Simulation summary

Task: estimate the PET-OMat-S (machine-learned potential) result for Hf₂ZrNbSi₄ in Pmm2.
Answer: lowest optical phonon at the zone centre (negative if imaginary) -51.44 cm⁻¹

Task: estimate the PET-OMat-S (machine-learned potential) result for MnFe₂PdNi₈ in P4mm.
Answer: lowest optical phonon at the zone centre (negative if imaginary) 105.2 cm⁻¹

Q: What does SevenNet-0 (machine-learned potential) give for GeSi₄C₄Sn in P3m1?
A: The lowest optical phonon at the zone centre (negative if imaginary) is 61.96 cm⁻¹.

Task: estimate the Stillinger-Weber (force field) result for a sheet of WSeTe (+0.75% uniaxial strain along a shortest lattice vector).
Answer: lowest optical phonon at the zone centre (negative if imaginary) 130.6 cm⁻¹